DFT results

aqueous cleavage of the Si-N bond of Si(NH2)3-NH2 (a cluster model of silicon nitride) by HO2⁻ (keeping its O-O bond), 1 M etchant, 3 more waters treated explicitly, associative channel
functional: LC-ωPBE-D3(BJ)/SMD//B3LYP-D4
remark: this method missed its lab check; in ωB97M-V/SMD it lies below a neighboring minimum, so is no barrier from that side
relative Gibbs energy of TS2 (hydrogen transfer, 25 °C, separated reactants as zero): 31.8 kJ/mol

the aqueous cleavage of the Ge-O bond of GeH(GeH3)2-OH (a cluster model of germanium) by HF with H3O⁺, 3 further explicit waters, etchant at 1 mol/L, its parts already together, associative path
functional: ωB97M-V/C-PCM//B3LYP-D4
remark: this method missed its lab check; no saddle was found, so a constrained structure stands in for it
ΔG‡(TS2) with respect to the separated reactants for Ge–O bond scission at 25 °C: 27.5 kJ/mol

Ge–H bond oxidation in Ge(OH)3-H by aqueous HO2⁻, 3 additional explicit water molecules, 1 M etchant, stepwise oxidation
functional: ωB97M-V/C-PCM//B3LYP-D4
remark: this method missed its lab check; probably too high, as this functional overestimates saddles with a long O-O bond
Gibbs energy at 25 °C of the 2nd TS (forming bond H–O, breaking bonds Ge–H and O–O) minus that of the separated reactants: 79.8 kJ/mol

the aqueous cleavage of the Si-N bond of Si(NH2)(OH)2-N(SiH3)2 (a cluster model of silicon nitride) by water (helped by H3PO4), 3 further explicit waters, etchant at 1 mol/L, associative path
functional: ωB97M-V/SMD//B3LYP-D4
remark: this method missed its lab check; in ωB97M-V/SMD it lies below a neighboring minimum, so is no barrier from that side
relative Gibbs energy of TS2 (hydrogen transfer, 25 °C, separated reactants as zero): 5.3 kJ/mol

the aqueous cleavage of the Ge-S bond of Ge(OH)3-SGeH3 (a cluster model of sulfur-passivated germanium) by HCl, 3 further explicit waters, etchant at 1 mol/L, its parts already together, associative path
functional: PBE0-D3(BJ)/SMD//B3LYP-D4
remark: this method missed its lab check; in ωB97M-V/SMD it lies below a neighboring minimum, so is no barrier from that side
ΔG‡(TS2) with respect to the separated reactants for Ge–S bond scission at 25 °C: 73.4 kJ/mol

aqueous cleavage of the Si-O bond of SiF2-O in the ring SiF2O(SiH2O)2 (a cluster model of strained SiO2) by HF with H3O⁺, explicit solvation by 3 extra waters, 1 molar etchant in preassociated form, associative channel
functional: LC-ωPBE-D3(BJ)/SMD//B3LYP-D4
remark: this method missed its lab check; in ωB97M-V/SMD it lies below a neighboring minimum, so is no barrier from that side
relative Gibbs energy of TS2 (hydrogen transfer, 25 °C, separated reactants as zero): 40.3 kJ/mol
Gibbs free energy of TS3 (Si-O bond cleavage) relative to the separated reactants at 25 °C: 39.1 kJ/mol

aqueous Si-Si cleavage reaction between HF and the SiH2(OH)-Si(SiH3)3 cluster model of silicon, 1 M etchant, 3 more waters treated explicitly, associative channel
functional: LC-ωPBE-D3(BJ)/SMD//B3LYP-D4
remark: this method missed its lab check; in ωB97M-V/SMD it lies below a neighboring minimum, so is no barrier from that side; the vibrations don't confirm a saddle
free energy of the second transition state (Si–Si bond breaking) with respect to the isolated reactants at 25 °C: 68.9 kJ/mol

aqueous cleavage of the Ge-O bond of GeH(GeH3)2-OH (a cluster model of germanium) by F⁻, 1 M etchant, 3 more waters treated explicitly, associative channel
functional: LC-ωPBE-D3(BJ)/SMD//B3LYP-D4
remark: this method missed its lab check; in ωB97M-V/SMD it lies below a neighboring minimum, so is no barrier from that side
relative Gibbs energy of TS2 (hydrogen transfer, 25 °C, separated reactants as zero): 76.0 kJ/mol

the aqueous cleavage of the Ge-O bond of Ge(OH)3-OSiH3 (a cluster model of SiGe's oxide) by HF, 3 further explicit waters, etchant at 1 mol/L, associative path
functional: ωB97M-V/SMD//B3LYP-D4
remark: this method missed its lab check; in ωB97M-V/SMD it lies below a neighboring minimum, so is no barrier from that side
relative Gibbs energy of TS2 (hydrogen transfer, 25 °C, separated reactants as zero): 20.1 kJ/mol

Si-O bond breaking by HF2⁻(aq) in a cluster model of hydrogen silsesquioxane (SiH2(OH)-OSiH3), 1 M etchant, 3 more waters treated explicitly, associative channel
functional: ωB97M-V/C-PCM//B3LYP-D4
remark: this method missed its lab check; no saddle was found, so a constrained structure stands in for it
ΔG(separated reactants → TS2) for Si–O bond cleavage with transfer of hydrogen at 25 °C: 41.0 kJ/mol

Si–C bond cleavage in Si(CH2SiH3)(OH)2-CH2SiH3 (SiC or SiCO cluster model) via acid hydrolysis with H3O⁺ in water, adduct-free direct pathway, 1 M etchant, 3 added explicit waters
functional: LC-ωPBE-D3(BJ)/SMD//B3LYP-D4
remark: this method missed its lab check; no saddle was found, so a constrained structure stands in for it; probably too high, as the hydronium must stay beside the bond
Gibbs energy of the second transition state relative to the separated reactants (Si-O forms and Si-C breaks, 25 °C): 157.6 kJ/mol

the aqueous cleavage of the Si-O bond of Si(OH)3-OH by HF with acetic acid, 3 further explicit waters, etchant at 1 mol/L, its parts already together, associative path
functional: r²SCAN-D4/SMD//B3LYP-D4
remark: this method missed its lab check; in ωB97M-V/SMD it lies below a neighboring minimum, so is no barrier from that side
relative Gibbs energy of TS2 (hydrogen transfer, 25 °C, separated reactants as zero): 17.7 kJ/mol

the aqueous cleavage of the Si-N bond of SiF3-NHSiH3 (a cluster model of silicon nitride) by water, 3 further explicit waters, in pure water, associative path
functional: PBE0-D3(BJ)/SMD//B3LYP-D4
remark: this method missed its lab check; in ωB97M-V/SMD it lies below a neighboring minimum, so is no barrier from that side
relative Gibbs energy of TS2 (hydrogen transfer, 25 °C, separated reactants as zero): 5.3 kJ/mol

Ga-P hydrolysis step in acidic wet etching of GaP (modeled by the Ga(OH)2(H2O)-PH2 cluster) with aqueous H3O⁺, 2 additional explicit water molecules, 1 M etchant, hydrolysis
functional: ωB97M-V/SMD//B3LYP-D4
remark: this method missed its lab check; in ωB97M-V/SMD it lies below a neighboring minimum, so is no barrier from that side; the vibrations don't confirm a saddle; includes the metal's uptake of water; the metal may hold too few waters
ΔG‡(TS2) with respect to the separated reactants for Ga–P bond scission at 25 °C: -12.7 kJ/mol

aqueous oxidation of the Si-C bond of Si(OH)3-CH2SiH3 (a cluster model of SiC or SiCO) by peracetic acid, 3 additional explicit water molecules, 1 M etchant, stepwise oxidation
functional: ωB97M-V/SMD//B3LYP-D4
remark: this method missed its lab check; probably too high, as this functional overestimates saddles with a long O-O bond
Gibbs energy of the second transition state relative to the separated reactants (C-O forms, Si-C breaks, O-O breaks and 3 H transfers, 25 °C): 155.6 kJ/mol

Si-O bond breaking by HF(aq) plus H3O⁺(aq) in SiO2 modeled as a Si(OH)2F-OSiH3 cluster, explicit solvation by 3 extra waters, 1 molar etchant in preassociated form, associative channel
functional: r²SCAN-D4/SMD//B3LYP-D4
remark: this method missed its lab check; in ωB97M-V/SMD it lies below a neighboring minimum, so is no barrier from that side
relative Gibbs energy of TS2 (hydrogen transfer, 25 °C, separated reactants as zero): 27.8 kJ/mol

the aqueous cleavage of the Ge-Si bond of GeH(GeH3)(SiH3)-SiH3 (a cluster model of SiGe) by water, 3 further explicit waters, in pure water, direct path with no adduct
functional: LC-ωPBE-D3(BJ)/SMD//B3LYP-D4
remark: this method missed its lab check; in ωB97M-V/SMD it lies below a neighboring minimum, so is no barrier from that side
free energy at 25 °C of the second activated complex (2 hydrogen transfers) relative to the sum of the individual reactant free energies: 197.6 kJ/mol

Ga-As bond oxidation in an aqueous medium with Br2 as the oxidizing agent (GaAs represented by a Ga(OH)2(H2O)-AsH2 cluster), 3 additional explicit water molecules, 1 M etchant, stepwise oxidation
functional: ωB97M-V/C-PCM//B3LYP-D4
remark: this method missed its lab check; no saddle was found, so a constrained structure stands in for it; in ωB97M-V/SMD it lies below a neighboring minimum, so is no barrier from that side; includes the metal's uptake of water; the metal may hold too few waters
Gibbs free energy change ΔG on going from the separated reactants to the second TS (As–Br bond formation) at 25 °C: -127.4 kJ/mol

reaction in water in which HF, acting with acetic acid, cleaves the Si–Ge bond of a SiH2(GeH3)-GeH3 cluster used to model SiGe, explicit solvation by 3 extra waters, 1 molar etchant in preassociated form, associative channel
functional: r²SCAN-D4/SMD//B3LYP-D4
remark: this method missed its lab check; in ωB97M-V/SMD it lies below a neighboring minimum, so is no barrier from that side
ΔG‡(TS2) with respect to the separated reactants for Si–Ge bond scission at 25 °C: 91.5 kJ/mol
ΔG(separated reactants → H-transfer TS3) at 25 °C: 78.1 kJ/mol

Si-O bond cleavage in Si(OH)3-OH by HF in aqueous solution, 1 M etchant, 3 more waters treated explicitly, associative channel
functional: LC-ωPBE-D3(BJ)/SMD//B3LYP-D4
remark: this method missed its lab check; in ωB97M-V/SMD it lies below a neighboring minimum, so is no barrier from that side
relative Gibbs energy of TS2 (hydrogen transfer, 25 °C, separated reactants as zero): 31.6 kJ/mol

the aqueous cleavage of the Si-Si bond of SiH2(SiH3)-SiH3 (a cluster model of silicon) by F⁻ with NH4⁺, 3 further explicit waters, etchant at 1 mol/L, its parts already together, associative path
functional: ωB97M-V/C-PCM//B3LYP-D4
remark: this method missed its lab check; no saddle was found, so a constrained structure stands in for it; in ωB97M-V/SMD it lies below a neighboring minimum, so is no barrier from that side
free energy of the second transition state (Si–Si bond breaking) with respect to the isolated reactants at 25 °C: 93.9 kJ/mol

H3PO4 attack on a Si(OSiH3)2(OH)-OH cluster representing SiO2 with Si–O bond rupture in aqueous medium, 1 M etchant, 3 more waters treated explicitly, associative channel
functional: ωB97M-V/SMD//B3LYP-D4
remark: this method missed its lab check; in ωB97M-V/SMD it lies below a neighboring minimum, so is no barrier from that side
relative Gibbs energy of TS2 (hydrogen transfer, 25 °C, separated reactants as zero): 56.5 kJ/mol

aqueous cleavage of the In-O bond of In(OH)2(H2O)-OGa(OH)2(H2O) (a cluster model of an oxide of In, Ga, Zn or Sn, such as IGZO or ITO) by oxalic acid, explicit solvation by 3 further H2O, 1 mol dm⁻³ etchant, mechanism in which the metal first coordinates the new ligand
functional: LC-ωPBE-D3(BJ)/SMD//B3LYP-D4
remark: this method missed its lab check; no saddle was found, so a constrained structure stands in for it; includes the metal's uptake of water; the metal may hold too few waters; forms with a further bridge, which can be much lower, were left out
Gibbs free energy change ΔG on going from the separated reactants to the second TS (In–O bond formation) at 25 °C: -47.9 kJ/mol

aqueous-phase silicon–nitrogen bond hydrolysis assisted by H3PO4 in silicon nitride modeled as the Si(OH)3-N(SiH3)2 cluster, 1 M etchant, 3 more waters treated explicitly, associative channel
functional: PBE0-D3(BJ)/SMD//B3LYP-D4
remark: this method missed its lab check; in ωB97M-V/SMD it lies below a neighboring minimum, so is no barrier from that side
relative Gibbs energy of TS2 (hydrogen transfer, 25 °C, separated reactants as zero): 47.1 kJ/mol
Gibbs free energy of TS3 (Si-N bond cleavage) relative to the separated reactants at 25 °C: 46.5 kJ/mol

aqueous-phase Si–O bond scission in the SiO2 model cluster Si(OH)2F-OSi(OH)3 by H2O with the assistance of H2PO4⁻, 1 M etchant, 3 more waters treated explicitly, associative channel
functional: r²SCAN-D4/SMD//B3LYP-D4
remark: this method missed its lab check; in ωB97M-V/SMD it lies below a neighboring minimum, so is no barrier from that side
free energy at 25 °C of the second activated complex (2 hydrogen transfers) relative to the sum of the individual reactant free energies: 7.0 kJ/mol
relative Gibbs energy of TS4 (Si-O bond breaking, 25 °C, separated reactants set to zero): 29.5 kJ/mol

the aqueous cleavage of the Ga-As bond of Ga(OH)2(H2O)-AsH2 (a cluster model of GaAs) by acid hydrolysis with H3O⁺, 2 further explicit waters, etchant at 1 mol/L, hydrolysis
functional: PBE0-D3(BJ)/SMD//B3LYP-D4
remark: this method missed its lab check; in ωB97M-V/SMD it lies below a neighboring minimum, so is no barrier from that side; includes the metal's uptake of water; the metal may hold too few waters
ΔG‡(TS2) with respect to the separated reactants for Ga–As bond scission at 25 °C: 6.2 kJ/mol

F⁻ attack on SiH2(OH)–OSiH3 (molecular model of hydrogen silsesquioxane) in water with cleavage of the Si–O bond, 1 M etchant, 3 more waters treated explicitly, associative channel
functional: ωB97M-V/SMD//B3LYP-D4
remark: this method missed its lab check; no saddle was found, so a constrained structure stands in for it
ΔG‡(TS2) with respect to the separated reactants for Si–O bond scission at 25 °C: 63.0 kJ/mol

the aqueous oxidation of the Si-H bond of Si(SiH3)3-H (a cluster model of silicon) by HO2⁻, 3 further explicit waters, etchant at 1 mol/L, multistep oxidation
functional: ωB97M-V/SMD//B3LYP-D4
remark: this method missed its lab check; probably too high, as this functional overestimates saddles with a long O-O bond
ΔG(TS2) vs. separated reactants (O–H formation, Si–H and O–O scission, H transfer, 25 °C): 91.0 kJ/mol

aqueous-phase oxidation of GeH(SiH3)2-SiH3 (a cluster representing SiGe) at the Ge-Si bond by the HO2⁻ ion, 3 additional explicit water molecules, 1 M etchant, stepwise oxidation
functional: LC-ωPBE-D3(BJ)/SMD//B3LYP-D4
remark: this method missed its lab check; no saddle was found, so a constrained structure stands in for it
ΔG‡(TS2) with respect to the separated reactants for Ge–Si bond scission at 25 °C: 41.2 kJ/mol

H3PO4-induced Ga–O cleavage of Ga(OH)2(H2O)–OSn(OH)3 in the aqueous phase (cluster representing an oxide of In, Ga, Zn or Sn, such as IGZO or ITO), explicit solvation by 3 further H2O, 1 mol dm⁻³ etchant, mechanism in which the metal first coordinates the new ligand
functional: ωB97M-V/C-PCM//B3LYP-D4
remark: this method missed its lab check; no saddle was found, so a constrained structure stands in for it; includes the metal's uptake of water; the metal may hold too few waters; forms with a further bridge, which can be much lower, were left out
ΔG‡(TS2) with respect to the separated reactants for Ga–O bond scission at 25 °C: -56.7 kJ/mol

B–O cleavage of [B(OH)F2-OSiH3]⁻(aq) by HF2⁻(aq) (borosilicate glass cluster model), 3 more waters included explicitly, 1 mol dm⁻³ etchant, proceeds dissociatively
functional: r²SCAN-D4/SMD//B3LYP-D4
remark: this method missed its lab check; no saddle was found, so a constrained structure stands in for it; continuum solvation is poor at so high a charge
Gibbs free energy change ΔG on going from the separated reactants to the second TS (B–F bond formation) at 25 °C: 77.6 kJ/mol

reaction Si(OH)2F-OH + HF + H3O⁺ (Si–O cleavage, aq), explicit solvation by 3 extra waters, 1 molar etchant in preassociated form, associative channel
functional: DLPNO-CCSD(T)/CBS//B3LYP-D4 plus ωB97M-V/SMD solvation
remark: this method missed its lab check; in ωB97M-V/SMD it lies below a neighboring minimum, so is no barrier from that side
relative Gibbs energy of TS2 (hydrogen transfer, 25 °C, separated reactants as zero): 29.4 kJ/mol